First-principles data

Q: What does r2SCAN give for F migration by the interstitial mechanism in CoSi2 in Fm-3m (at the highest saddle for diffusion in three dimensions, F next to 1 Si and 1 Co)?
A: The vibrational energy ħω of F in the fixed host (lower of two modes across the path) is 35 meV and the vibrational energy ħω of F in the fixed host (higher of two modes across the path) is 70 meV.

Task: estimate the r2SCAN result for Fᵢ diffusion in niobium diboride (NbB₂) in No. 191 ((001) in-plane diffusion, highest-lying saddle configuration, fluorine neighboured by 2 B) (remark: the real crystal is probably full of vacancies, unlike this ideal one).
Answer: vibrational energy ħω of F in the fixed host (lower of two modes across the path) 69 meV and vibrational energy ħω of F in the fixed host (higher of two modes across the path) 70 meV